Calculated properties

With WC, we obtain for orthorhombic AgAlO2 [Pna21] (-1.2% (010) biaxial strain) an energy relative to the unstrained structure of 1.420 meV atom⁻¹ and an average in-plane normal stress (+ tensile, − compressive) of -1.492 GPa.

With GGA-PBEsol, we obtain for rhombohedral STeZn2 [R3m] an incompressibility of 60 GPa.

With HSE06@PBE, we obtain for orthorhombic NbO6Rb2Ta [Pmm2] (at a pressure of 20 GPa) a theoretical E_gap of 3.71 eV.

Calculations on Ti3SiO8 [C2/m] with r²SCAN yield an average distance from the Ti site to its 6 nearest neighbors of 1.957 Å.

With LDA, we obtain for In2PAs [P-4m2] (+1.6% biaxial strain in the (110) plane) an energy relative to the unstrained structure of 3.177 meV atom⁻¹ and an average in-plane normal stress (+ tensile, − compressive) of 1.220 GPa.

With GGA-PBEsol, we obtain for tetragonal MgO5Zn4 [I-4m2] (ε_[001] = -2.25%, uniaxial) an energy relative to the unstrained structure of 1.049 meV atom⁻¹.

Calculations on tetragonal HgS2Zn [P-4m2] with GGA-PBEsol yield an E_f of -0.48 eV/atom.

Calculations on cubic Al2Ir [Fm-3m] with GGA-PBEsol yield a lowest optical phonon frequency at Γ (imaginary shown as negative) of 246.1 1/cm.

With LDA, we obtain for half-Heusler MnNiSb [F-43m] an E_f of -0.12 eV/atom.

Calculations on rhombohedral F6LiPt [R-3] with LDA yield an average volume per atom of 10.9 Å³/atom.

Calculations on tetragonal CuRu4Ta2Ti3 [P4mm] (+1.6% (001) biaxial strain) with GGA-PBE yield a theoretical E_gap of 0.00 eV.

Calculations on ZrTiSe4 [P-3m1] with GGA-PBE yield an electronic density of states near the Fermi level (within about 0.2 eV) of 0.226 states/eV per atom.

With LDA, we obtain for hexagonal C2Nb4PS [P-6m2] an electronic density of states near the Fermi level (within about 0.2 eV) of 0.429 states/eV per atom.

Calculations on rhombohedral B3Ca3LiMgN6 [R-3m] (+2.4% (0001) biaxial strain) with r²SCAN yield a total (electronic + ionic) dielectric constant of 19.1.

Calculations on monoclinic CaCdCl4 [C2/m] with PBE+D3(BJ) yield an a-axis lattice constant of 11.71 Å, a b of 3.972 Å, a lattice parameter c of 6.846 Å, a density of 3.131 g cm⁻³, a nearest-neighbor distance averaged over all atoms of 2.670 Å and a conventional unit cell angle β of 101.3 deg.

Calculations on trigonal S7SeSn2Zr2 [P3m1] with r²SCAN+rVV10 yield an average volume per atom of 23.4 Å³/atom.

Calculations on AuCuSn8 [C222] (+1% uniaxial strain along [100]) with MACE-MPA-0 (machine-learned potential) yield an energy relative to the unstrained structure of 0.299 meV atom⁻¹ and a tension-positive uniaxial stress of 0.375 GPa.

With GGA-PBEsol, we obtain for tetragonal CsI3Pb a theoretical E_gap of 1.32 eV.

With HSE06@PBE, we obtain for orthorhombic C14GeSi [Imm2] (-0.75% (100) biaxial strain) a theoretical E_gap of 2.71 eV.

Calculations on hexagonal AsMn2 [P-62m] (at the lattice parameters of Mn2P) with LAK yield an electronic density of states near the Fermi level (within about 0.2 eV) of 0.727 states/eV per atom, a spin polarization near the Fermi level of -78.23 % and a maximum site-projected spin moment of 3.098 μB. When unstrained AsMn2 (tetragonal) is measured, the ordered moment is 3.5 μB (powder, for Mn, Mn(II) site, neutron diffraction).

With GGA-PBE, we obtain for In2O [Pn-3m] an electronic density of states near the Fermi level (within about 0.2 eV) of 0.550 states/eV per atom, a single-crystal elastic constant C11 of 57.64 GPa, a single-crystal elastic constant C12 of 36.36 GPa and a single-crystal elastic constant C44 of -10.83 GPa.

With GGA-PBEsol, we obtain for LaMnZn2 [P4/mmm] (no spin) an average volume per atom of 17.2 Å³/atom.

With GGA-PBE, we obtain for Pt7FeNi8 [Fmmm] a net magnetization of 0.68 Bohr magnetons per atom.

With revTPSS, we obtain for a sheet of C (-1% biaxial strain in its plane) a work function Φ of 4.06 eV.

Calculations on orthorhombic AlBN2 [Pmm2] (at a pressure of 6 GPa) with r²SCAN+rVV10 yield an a-axis lattice constant of 2.730 Å, a b of 5.674 Å, a lattice parameter c of 4.978 Å, a density of 2.834 g cm⁻³, a nearest-neighbor distance averaged over all atoms of 1.526 Å and a d_min(N–first shell) of 1.401 Å.

Calculations on CoB [Cmcm] with GGA-PBEsol yield a theoretical E_gap of 0.00 eV. When CoB (Pnma) is measured, the band gap is 0 eV (a metal, no gap).

With HSE06@PBE, we obtain for monoclinic Al4As3Sb [Cm] a theoretical E_gap of 1.64 eV.

Calculations on tetragonal AgLaSb2 [P4/nmm] (-2.4% (100) biaxial strain) with LDA (remark: doubtful) yield an electronic density of states near the Fermi level (within about 0.2 eV) of 0.273 states/eV per atom.

With optB88-vdW, we obtain for Sn3NbS5Se3 [P3m1] a theoretical E_gap of 0.00 eV.

Calculations on orthorhombic CoCuNiPt [Pmmm] (under biaxial strain of +1.5% in the (100) plane, other dimensions fixed) with GGA-PBE yield a net magnetization of 0.70 Bohr magnetons per atom.

With GGA-PBEsol, we obtain for cubic MoV2W [Fm-3m] a single-crystal elastic constant C44 of 50.38 GPa, a Voigt-Reuss-Hill Poisson ratio ν_VRH of 0.372, a longitudinal sound speed in the polycrystalline material of 5.567 km s⁻¹, a speed of sound (shear waves, polycrystal) of 2.512 km s⁻¹ and a Debye temperature from elastic constants of 349.4 K.

With GGA-PBE, we obtain for hexagonal C6Er3V2 [P63/m] an E_f of -0.36 eV/atom.